a-InGaZnO4 cooled at a rate of 3 × 10¹² K/s, Ga atom (with a share of the trapped electrons; neighbours O at 1.93, 2.03, 2.03 and 2.07 Å; nearest metal Ga at 2.60 Å; 1.21 Å from the defect) at an O vacancy holding one H (charge -1; as H on metal; the missing O was bonded to 1 In, 1 Ga and 2 Zn; nearest metals Ga at 1.2 Å, Ga at 1.7 Å, Ga at 2.8 Å, Zn at 3.0 Å and In at 3.3 Å) by r²SCAN (remark: such values missed their lab check; a learned potential made the glass; it may ionize in a larger cell; metals trap two of the electrons, and in HSE06 such forms are almost never as stable as charge +1; the sign means little, as η is near 1) → ⁷¹Ga quadrupole coupling constant (C_Q) -12.4 MHz, EFG asymmetry parameter η 0.93